wurtzite GaN with Ca on 12.5% of the cation sites and Ti on 12.5% of the cation sites, stress-free, one quasi-random Ga36Ca6Ti6N48 cell, single domain
functional: DFT-LDA
remark: not checked against measurements
elastic constant C$_{11}$: 282 GPa
elastic constant C$_{12}$: 137 GPa
elastic constant C$_{13}$: 113 GPa
elastic constant C$_{33}$: 274 GPa
elastic constant C$_{44}$: 73 GPa

Si(100)-(2×1) surface with every surface dimer terminated by one F per atom, etch step (*Si)GeF3 + F(g) → *Si• + GeF4(g) (F• breaking the last Ge-Si back bond, from the Ge side; once the site has reacted with 2 F2; Ge in place of the reacting Si atom), in-plane supercell area: 1.18 nm2
functional: r2SCAN+rVV10
ZPVE correction to ΔE$_{rxn}$ (separated products relative to separated reactants): 0.04 eV

rutile SnO2 (P42/mnm), As on Sn's site, in the growth that favours it most, with chemical potentials relative to the elements of -1.23 eV for As and -3.03 eV for Sn
functional: r2SCAN with HSE06 band edges
remark: not checked against measurements
formation energy in the +1 charge state with the Fermi level at the valence band maximum: -1.71 eV
formation energy (E$_F$ = E$_g$/2): -0.28 eV

amorphous 5:1:6 indium-gallium-zinc oxide, O atom (neighbours Zn at 1.96 Å (which has 4 O), Zn at 2.13 Å (4 O), In at 2.17 Å (5 O), In at 2.30 Å (4 O); 2.91 Å from the defect) at an O vacancy holding one H (charge 0; as H on metal; the missing O was bonded to 2 In and 2 Zn; nearest metals In at 1.8 Å, In at 2.0 Å, In at 2.5 Å, Zn at 2.5 Å and Zn at 2.8 Å)
functional: r²SCAN
remark: not checked against measurements; a learned potential made the glass; it may ionize in a larger cell; this form is never the stable one in HSE06
isotropic component of the ¹⁷O hyperfine tensor: -59.6 MHz
smallest-magnitude ¹⁷O A-tensor principal component: -50.1 MHz
intermediate-magnitude principal value of the ¹⁷O hyperfine tensor: -50.3 MHz
largest-magnitude ¹⁷O A-tensor principal component: -78.4 MHz

Sb adatom on substrate-free graphene with a nanopore of four missing atoms (one C and its three nearest neighbours)
functional: RPBE on r2SCAN+rVV10 geometries
remark: the same calculation in r2SCAN+rVV10 missed its lab check
−ΔE$_{ads}$ at the most stable site, relative to the free atom: 1.26 eV
E$_{TS}$ − E$_{free}$ atom for penetration through the sheet: 1.10 eV
energy at the global minimum site vs. adatom on the pristine sheet: -1.35 eV
E$_{TS}$ for penetration vs. adatom on the pristine sheet: 1.02 eV

adsorbed AlF$_2$I on Al/Ni-terminated NiAl(110)
functional: RPBE//rev-vdW-DF2
remark: the same calculation in rev-vdW-DF2 missed its lab check on binding energies; a bond is so stretched that an adsorbate may be little more than its pieces
ΔG$_{ads}$ (harmonic approximation, 200 °C, 10 Pa): 0.22 eV
ΔG$_{ads}$ (harmonic approximation, 300 °C, 10 Pa): 0.48 eV
ΔG$_{ads}$ (harmonic approximation, 400 °C, 10 Pa): 0.74 eV

HfSiO$_4$ (amorphous), reaction Hf-O + H2O → Hf-OH + H-O of one molecule with one Hf-O bond, single representative site, r(Hf–O) = 2.24 Å, 6 O on the attacked Hf, 1 Si + 2 Hf on the leaving O, angles to the bond 104°/127°
functional: r2SCAN+rVV10
remark: this method missed its lab check on reaction energies; a learned potential made the glass; other bonds change too; the search is unsure in glasses with a metal; the attacked bond doesn't fully break
Δ$_r$G at 25 °C and gas partial pressures of 1 bar each: 0.27 eV
Δ$_r$G at 400 °C and gas partial pressures of 1 bar each: 0.91 eV
Δ$_r$G at 900 °C and gas partial pressures of 1 bar each: 1.71 eV

AlIr (Pm$\bar{3}$m, #221), H bound to the Ir vacancy, H coordination: 1 Ir + 4 Al
functional: RPBE on rescaled r2SCAN geometries
remark: not checked against measurements; the real crystal is probably full of vacancies, unlike this ideal one
E$_b$ of interstitial H to the vacancy (no ZPE, E$_b$ > 0 for attraction): 0.82 eV
vacancy trap binding energy for the hydrogen interstitial (attraction positive, r2SCAN ZPVE included): 0.80 eV

reaction of adsorbed MoO$_2$F$_2$ with adsorbed SiH$_3$ to form adsorbed MoO$_2$F and SiH$_3$F on Mo(110)
functional: optB88-vdW//rev-vdW-DF2
remark: the same calculation in rev-vdW-DF2 missed its lab check; only an estimate, as no saddle converged
activation energy relative to the separately adsorbed reactants: 0.57 eV

Pb$_3$Y (Pm$\bar{3}$m, #221), at the r2SCAN equilibrium geometry
functional: r2SCAN + SOC
ρ₀λ figure of merit in the constant-mean-free-path approximation: 13.3 ×10⁻¹⁶ Ω m²

Ta (tantalum) (Im$\bar{3}$m, #229), freestanding 2.34 nm thick membrane with (110) surface orientation, made, 10 atomic layers thick, [1$\bar{1}$$\bar{1}$] transport at 300 K, states projected onto atom-centered spheres
functional: r²SCAN
relative contribution of atomic layer 1 from the top to the ballistic conductance: 10.4 %
relative contribution of atomic layer 2 from the top to the ballistic conductance: 8.2 %
relative contribution of atomic layer 3 from the top to the ballistic conductance: 10.2 %
relative contribution of atomic layer 4 from the top to the ballistic conductance: 10.5 %
relative contribution of atomic layer 5 from the top to the ballistic conductance: 10.6 %

Ru-on-Ru(0001) thermal ALD with the Ru(acac)2(CO)$_2$ half-cycle followed by the H$_2$ half-cycle, doses: 10 Pa for 2 s then 100 Pa for 10 s, with 5 s purges, acac: acetylacetonate
functional: a mean-field microkinetic model on optB88-vdW//rev-vdW-DF2 (worse than guessing on published processes)
remark: this model missed its lab check; the model has no sink for the precursor's carbon, so any that stays limits growth; no growth of Ru, with solid C favoured; that may be false, as this functional puts deposition too far uphill
net growth per cycle (GPC) of Ru at 100 °C: 0.025 atoms/nm²

solid Ga(C6H15N)Br3 (C6H15N has SMILES CCN(CC)CC), molecular crystal, space group Pna21, 4 formula units per primitive cell, hypothetical packing copied from the Al analogue, an ordered model of a disordered crystal
functional: rev-vdW-DF2
crystal density: 2.303 g/cm3
shortest lattice parameter: 7.433 Å
median(a, b, c): 11.993 Å
maximum cell length: 13.287 Å

Ir_i in amorphous Ta$_4$N$_5$, relaxation started from the biggest holes in the network, averaged over sites
functional: PBEsol on r2SCAN geometries
remark: not checked against measurements; a learned potential made the glass; the glass settled further at some sites
solution energy relative to bulk Ir: 0.75 eV

amorphous SiO$_2$ with 4.1 OH/nm², band of the bend of OH bonded to Si (mixed with the Si-O stretch of OH bonded to Si; motion of the slab's own bonds; the 4th highest in wavenumber of 4 such; one mode per cell) at the reacting site before the step O-H* + SiMe2(NMe2)2 → O-SiMe(NMe2)2* + CH4, slab model with a cell area of 1.5 nm²
functional: r2SCAN+rVV10
remark: one small patch, and a learned potential made the glass; less sure, as it couples to atoms that were held
contribution of the assigned motion to the band: 61 %

Si at the coincidence interface of Mo(110) with Ta-terminated WC-type TaN(0001), substituting on the most compressed Mo site, one solute atom per 1.05 nm², matched at 15:14 surface cells, rotated by 0.4°, TaN strained by 1.4% and -0.7%
functional: r²SCAN
remark: not checked against measurements; an idealized interface, with no sites tried inside the TaN
solute segregation energy, referenced to a substitutional site in bulk Mo (negative values favour segregation): 0.09 eV